Relaxed structures from a DFT study of Ir(CH3C(O)CHC(CH2)O) adsorbed on Ir(100)

They can include metastable forms and reference structures, such as a clean host or a free molecule. Learned potentials proposed many of the starting structures, and made any amorphous part.

A slab (C5H6Ir81O2), relaxed in rev-vdW-DF2 with the first 48 atoms held:
94
Lattice="10.9144 0 0 0 10.9144 0 0 0 25" pbc="T T F"
Ir 0 0 6
Ir 2.729 0 6
Ir 5.457 0 6
Ir 8.186 0 6
Ir 0 2.729 6
Ir 2.729 2.729 6
Ir 5.457 2.729 6
Ir 8.186 2.729 6
Ir 0 5.457 6
Ir 2.729 5.457 6
Ir 5.457 5.457 6
Ir 8.186 5.457 6
Ir 0 8.186 6
Ir 2.729 8.186 6
Ir 5.457 8.186 6
Ir 8.186 8.186 6
Ir 1.364 1.364 7.929
Ir 4.093 1.364 7.929
Ir 6.822 1.364 7.929
Ir 9.55 1.364 7.929
Ir 1.364 4.093 7.929
Ir 4.093 4.093 7.929
Ir 6.822 4.093 7.929
Ir 9.55 4.093 7.929
Ir 1.364 6.822 7.929
Ir 4.093 6.822 7.929
Ir 6.822 6.822 7.929
Ir 9.55 6.822 7.929
Ir 1.364 9.55 7.929
Ir 4.093 9.55 7.929
Ir 6.822 9.55 7.929
Ir 9.55 9.55 7.929
Ir 0 0 9.859
Ir 2.729 0 9.859
Ir 5.457 0 9.859
Ir 8.186 0 9.859
Ir 0 2.729 9.859
Ir 2.729 2.729 9.859
Ir 5.457 2.729 9.859
Ir 8.186 2.729 9.859
Ir 0 5.457 9.859
Ir 2.729 5.457 9.859
Ir 5.457 5.457 9.859
Ir 8.186 5.457 9.859
Ir 0 8.186 9.859
Ir 2.729 8.186 9.859
Ir 5.457 8.186 9.859
Ir 8.186 8.186 9.859
Ir 1.374 1.355 11.809
Ir 4.098 1.37 11.813
Ir 9.548 1.366 11.848
Ir 1.359 4.087 11.814
Ir 4.086 4.104 11.819
Ir 6.822 4.086 11.827
Ir 9.54 4.086 11.813
Ir 1.381 6.821 11.806
Ir 4.096 6.827 11.805
Ir 6.817 6.822 11.806
Ir 9.553 6.817 11.803
Ir 4.093 9.549 11.805
Ir 1.36 9.558 11.825
Ir 6.827 9.559 11.821
Ir 9.55 9.559 11.815
Ir 6.841 1.374 11.856
Ir 5.433 2.734 13.645
Ir 5.449 5.471 13.638
Ir 8.179 5.489 13.626
Ir 2.739 8.174 13.633
Ir 5.456 8.186 13.636
Ir 8.182 8.167 13.627
Ir 10.912 8.166 13.63
Ir 2.75 10.913 13.633
Ir 5.438 10.911 13.636
Ir 0.028 2.744 13.659
Ir 2.742 2.733 13.711
Ir 8.166 2.785 13.743
Ir 2.732 5.462 13.731
Ir 10.893 5.507 13.665
Ir 0.038 10.821 13.69
Ir 8.149 10.864 13.717
O 10.513 1.251 15.326
Ir 1.314 4.112 15.365
C 9.216 1.296 15.647
C 8.489 0.06 15.824
C 8.6 2.599 15.894
H 9.11 10.124 16.124
H 7.589 2.527 16.315
H 7.543 0.14 16.369
C 9.326 3.746 16.453
O 10.59 3.833 16.582
H 7.482 4.872 16.655
H 8.993 5.817 16.887
C 8.504 4.849 17.057
H 8.455 4.685 18.148

A slab (C5H6Ir81O2), relaxed in rev-vdW-DF2 with the first 48 atoms held:
94
Lattice="10.9144 0 0 0 10.9144 0 0 0 25" pbc="T T F"
Ir 0 0 6
Ir 2.729 0 6
Ir 5.457 0 6
Ir 8.186 0 6
Ir 0 2.729 6
Ir 2.729 2.729 6
Ir 5.457 2.729 6
Ir 8.186 2.729 6
Ir 0 5.457 6
Ir 2.729 5.457 6
Ir 5.457 5.457 6
Ir 8.186 5.457 6
Ir 0 8.186 6
Ir 2.729 8.186 6
Ir 5.457 8.186 6
Ir 8.186 8.186 6
Ir 1.364 1.364 7.929
Ir 4.093 1.364 7.929
Ir 6.822 1.364 7.929
Ir 9.55 1.364 7.929
Ir 1.364 4.093 7.929
Ir 4.093 4.093 7.929
Ir 6.822 4.093 7.929
Ir 9.55 4.093 7.929
Ir 1.364 6.822 7.929
Ir 4.093 6.822 7.929
Ir 6.822 6.822 7.929
Ir 9.55 6.822 7.929
Ir 1.364 9.55 7.929
Ir 4.093 9.55 7.929
Ir 6.822 9.55 7.929
Ir 9.55 9.55 7.929
Ir 0 0 9.859
Ir 2.729 0 9.859
Ir 5.457 0 9.859
Ir 8.186 0 9.859
Ir 0 2.729 9.859
Ir 2.729 2.729 9.859
Ir 5.457 2.729 9.859
Ir 8.186 2.729 9.859
Ir 0 5.457 9.859
Ir 2.729 5.457 9.859
Ir 5.457 5.457 9.859
Ir 8.186 5.457 9.859
Ir 0 8.186 9.859
Ir 2.729 8.186 9.859
Ir 5.457 8.186 9.859
Ir 8.186 8.186 9.859
Ir 1.37 1.357 11.809
Ir 4.095 1.357 11.814
Ir 6.831 1.363 11.81
Ir 9.571 1.387 11.783
Ir 1.353 4.09 11.801
Ir 4.092 4.079 11.806
Ir 6.824 4.091 11.834
Ir 9.525 4.118 11.84
Ir 1.362 6.831 11.821
Ir 4.088 6.817 11.809
Ir 6.828 6.812 11.823
Ir 9.536 6.823 11.841
Ir 1.375 9.548 11.839
Ir 4.093 9.554 11.832
Ir 6.822 9.557 11.807
Ir 9.559 9.561 11.814
Ir 2.736 0.012 13.641
Ir 10.91 0.015 13.634
Ir 0.005 2.731 13.634
Ir 2.721 2.722 13.633
Ir 5.455 2.707 13.636
Ir 8.197 2.699 13.635
Ir 2.7 5.418 13.613
Ir 0.013 5.454 13.639
Ir 10.91 8.19 13.649
Ir 5.468 0.043 13.712
Ir 8.218 0.027 13.71
Ir 5.413 5.431 13.672
Ir 8.191 5.457 13.735
Ir 2.746 8.149 13.721
Ir 5.42 8.093 13.704
Ir 8.218 8.235 13.682
Ir 6.742 9.528 15.328
C 5.384 5.995 15.71
C 4.985 7.484 15.723
C 3.511 7.822 15.723
O 7.791 5.603 15.813
H 4.606 5.405 16.228
H 2.887 7.021 16.15
H 3.354 8.772 16.252
C 6.693 5.743 16.395
O 5.783 8.292 16.529
C 6.686 5.609 17.884
H 6.167 4.672 18.146
H 7.708 5.581 18.278
H 6.118 6.438 18.331

A slab (C5H6Ir81O2), relaxed in rev-vdW-DF2 with the first 48 atoms held:
94
Lattice="10.9144 0 0 0 10.9144 0 0 0 25" pbc="T T F"
Ir 0 0 6
Ir 2.729 0 6
Ir 5.457 0 6
Ir 8.186 0 6
Ir 0 2.729 6
Ir 2.729 2.729 6
Ir 5.457 2.729 6
Ir 8.186 2.729 6
Ir 0 5.457 6
Ir 2.729 5.457 6
Ir 5.457 5.457 6
Ir 8.186 5.457 6
Ir 0 8.186 6
Ir 2.729 8.186 6
Ir 5.457 8.186 6
Ir 8.186 8.186 6
Ir 1.364 1.364 7.929
Ir 4.093 1.364 7.929
Ir 6.822 1.364 7.929
Ir 9.55 1.364 7.929
Ir 1.364 4.093 7.929
Ir 4.093 4.093 7.929
Ir 6.822 4.093 7.929
Ir 9.55 4.093 7.929
Ir 1.364 6.822 7.929
Ir 4.093 6.822 7.929
Ir 6.822 6.822 7.929
Ir 9.55 6.822 7.929
Ir 1.364 9.55 7.929
Ir 4.093 9.55 7.929
Ir 6.822 9.55 7.929
Ir 9.55 9.55 7.929
Ir 0 0 9.859
Ir 2.729 0 9.859
Ir 5.457 0 9.859
Ir 8.186 0 9.859
Ir 0 2.729 9.859
Ir 2.729 2.729 9.859
Ir 5.457 2.729 9.859
Ir 8.186 2.729 9.859
Ir 0 5.457 9.859
Ir 2.729 5.457 9.859
Ir 5.457 5.457 9.859
Ir 8.186 5.457 9.859
Ir 0 8.186 9.859
Ir 2.729 8.186 9.859
Ir 5.457 8.186 9.859
Ir 8.186 8.186 9.859
Ir 1.375 1.366 11.818
Ir 4.093 1.356 11.835
Ir 6.817 1.359 11.806
Ir 9.551 1.373 11.798
Ir 1.363 4.107 11.841
Ir 4.105 4.084 11.811
Ir 6.844 4.068 11.776
Ir 9.578 4.115 11.843
Ir 1.351 6.823 11.829
Ir 4.102 6.822 11.807
Ir 6.819 6.812 11.802
Ir 9.548 6.817 11.834
Ir 6.815 9.549 11.806
Ir 9.549 9.542 11.809
Ir 1.359 9.552 11.816
Ir 4.096 9.553 11.826
Ir 8.181 0.007 13.63
Ir 10.88 0.038 13.617
Ir -0.001 2.71 13.642
Ir 2.736 2.733 13.646
Ir 5.475 2.733 13.631
Ir 8.19 2.721 13.632
Ir 8.153 5.44 13.63
Ir 8.144 8.194 13.626
Ir 5.473 10.907 13.636
Ir 0.013 5.446 13.728
Ir 2.788 5.427 13.677
Ir 5.502 5.421 13.713
Ir 2.638 8.225 13.704
Ir 5.494 8.178 13.708
Ir 10.837 8.262 13.746
Ir 2.707 10.899 13.716
Ir 4.082 6.884 15.323
O 0.421 5.996 15.676
C 2.099 8.678 15.744
C 2.526 10.134 15.727
C 0.615 8.45 15.799
C 10.812 7.196 15.896
H 3.514 10.237 16.193
H 1.789 10.796 16.21
H 8.836 6.412 16.261
H 0.066 9.28 16.264
O 2.874 7.837 16.53
H 9.001 8.161 16.64
C 9.509 7.187 16.656
H 9.747 6.928 17.703

A slab (C5H6Ir81O2), relaxed in rev-vdW-DF2 with the first 48 atoms held:
94
Lattice="10.9144 0 0 0 10.9144 0 0 0 25" pbc="T T F"
Ir 0 0 6
Ir 2.729 0 6
Ir 5.457 0 6
Ir 8.186 0 6
Ir 0 2.729 6
Ir 2.729 2.729 6
Ir 5.457 2.729 6
Ir 8.186 2.729 6
Ir 0 5.457 6
Ir 2.729 5.457 6
Ir 5.457 5.457 6
Ir 8.186 5.457 6
Ir 0 8.186 6
Ir 2.729 8.186 6
Ir 5.457 8.186 6
Ir 8.186 8.186 6
Ir 1.364 1.364 7.929
Ir 4.093 1.364 7.929
Ir 6.822 1.364 7.929
Ir 9.55 1.364 7.929
Ir 1.364 4.093 7.929
Ir 4.093 4.093 7.929
Ir 6.822 4.093 7.929
Ir 9.55 4.093 7.929
Ir 1.364 6.822 7.929
Ir 4.093 6.822 7.929
Ir 6.822 6.822 7.929
Ir 9.55 6.822 7.929
Ir 1.364 9.55 7.929
Ir 4.093 9.55 7.929
Ir 6.822 9.55 7.929
Ir 9.55 9.55 7.929
Ir 0 0 9.859
Ir 2.729 0 9.859
Ir 5.457 0 9.859
Ir 8.186 0 9.859
Ir 0 2.729 9.859
Ir 2.729 2.729 9.859
Ir 5.457 2.729 9.859
Ir 8.186 2.729 9.859
Ir 0 5.457 9.859
Ir 2.729 5.457 9.859
Ir 5.457 5.457 9.859
Ir 8.186 5.457 9.859
Ir 0 8.186 9.859
Ir 2.729 8.186 9.859
Ir 5.457 8.186 9.859
Ir 8.186 8.186 9.859
Ir 1.353 1.356 11.832
Ir 4.104 1.37 11.804
Ir 6.829 1.373 11.809
Ir 9.562 1.363 11.846
Ir 1.357 4.099 11.818
Ir 4.092 4.103 11.825
Ir 6.826 4.093 11.811
Ir 9.558 4.097 11.831
Ir 1.37 6.821 11.805
Ir 4.113 6.808 11.804
Ir 6.821 6.82 11.812
Ir 9.551 6.818 11.824
Ir 4.084 9.54 11.815
Ir 1.355 9.553 11.81
Ir 6.806 9.561 11.82
Ir 9.544 9.568 11.828
Ir 8.159 0.009 13.645
Ir 2.729 2.717 13.629
Ir 5.468 2.72 13.636
Ir 8.188 2.738 13.641
Ir 5.483 5.455 13.636
Ir 8.188 5.458 13.648
Ir 2.735 8.16 13.643
Ir 8.154 8.186 13.629
Ir 10.87 8.197 13.631
Ir 5.457 0.001 13.728
Ir 2.74 0.052 13.654
Ir 0 2.747 13.661
Ir 2.748 5.362 13.688
Ir 0.031 5.52 13.736
Ir 5.457 8.194 13.717
Ir 0.009 10.911 13.735
O 2.319 6.68 15.247
Ir 3.978 9.559 15.36
C 0.961 6.568 15.588
C 0.306 7.915 15.695
C 0.226 10.444 15.858
C 1.004 9.2 16.015
H 10.225 7.867 16.16
H 10.091 10.317 16.163
H 0.704 0.381 16.354
O 2.228 9.249 16.421
H 1.224 4.638 16.535
C 0.754 5.609 16.743
H 10.597 5.453 16.928
H 1.212 6.044 17.65

A slab (C5H6Ir81O2), relaxed in rev-vdW-DF2 with the first 48 atoms held:
94
Lattice="10.9144 0 0 0 10.9144 0 0 0 25" pbc="T T F"
Ir 0 0 6
Ir 2.729 0 6
Ir 5.457 0 6
Ir 8.186 0 6
Ir 0 2.729 6
Ir 2.729 2.729 6
Ir 5.457 2.729 6
Ir 8.186 2.729 6
Ir 0 5.457 6
Ir 2.729 5.457 6
Ir 5.457 5.457 6
Ir 8.186 5.457 6
Ir 0 8.186 6
Ir 2.729 8.186 6
Ir 5.457 8.186 6
Ir 8.186 8.186 6
Ir 1.364 1.364 7.929
Ir 4.093 1.364 7.929
Ir 6.822 1.364 7.929
Ir 9.55 1.364 7.929
Ir 1.364 4.093 7.929
Ir 4.093 4.093 7.929
Ir 6.822 4.093 7.929
Ir 9.55 4.093 7.929
Ir 1.364 6.822 7.929
Ir 4.093 6.822 7.929
Ir 6.822 6.822 7.929
Ir 9.55 6.822 7.929
Ir 1.364 9.55 7.929
Ir 4.093 9.55 7.929
Ir 6.822 9.55 7.929
Ir 9.55 9.55 7.929
Ir 0 0 9.859
Ir 2.729 0 9.859
Ir 5.457 0 9.859
Ir 8.186 0 9.859
Ir 0 2.729 9.859
Ir 2.729 2.729 9.859
Ir 5.457 2.729 9.859
Ir 8.186 2.729 9.859
Ir 0 5.457 9.859
Ir 2.729 5.457 9.859
Ir 5.457 5.457 9.859
Ir 8.186 5.457 9.859
Ir 0 8.186 9.859
Ir 2.729 8.186 9.859
Ir 5.457 8.186 9.859
Ir 8.186 8.186 9.859
Ir 6.834 1.35 11.831
Ir 1.371 1.37 11.82
Ir 4.1 1.362 11.813
Ir 1.372 4.103 11.809
Ir 4.096 4.097 11.806
Ir 6.817 4.091 11.804
Ir 9.547 4.091 11.803
Ir 1.374 6.831 11.809
Ir 4.096 6.816 11.803
Ir 6.814 6.818 11.806
Ir 9.545 6.818 11.794
Ir 4.087 9.542 11.82
Ir 6.826 9.545 11.83
Ir 1.347 9.565 11.835
Ir 9.55 9.559 11.85
Ir 9.554 1.35 11.858
Ir 2.75 2.738 13.63
Ir 5.457 2.732 13.636
Ir 0.015 2.8 13.621
Ir 8.169 2.754 13.631
Ir 2.734 5.464 13.631
Ir 5.459 5.453 13.634
Ir 8.183 5.453 13.631
Ir 10.908 5.477 13.626
Ir 8.185 8.144 13.623
Ir 5.446 8.172 13.632
Ir 5.444 10.913 13.638
Ir 2.762 0.012 13.678
Ir 10.892 8.146 13.692
Ir 2.738 8.174 13.726
Ir 8.151 10.894 13.736
Ir 0.022 0.096 13.8
Ir 1.364 9.456 15.381
C 10.549 0.943 15.834
H 9.922 1.846 15.839
C 8.305 10.696 15.88
C 9.76 10.62 16.063
H 7.792 9.794 16.233
H 7.855 0.701 16.279
O 10.349 9.538 16.423
C 0.856 1.074 16.627
O 1.683 0.123 16.717
H 1.032 3.194 16.688
C 1.128 2.337 17.374
H 2.132 2.318 17.812
H 0.374 2.471 18.168
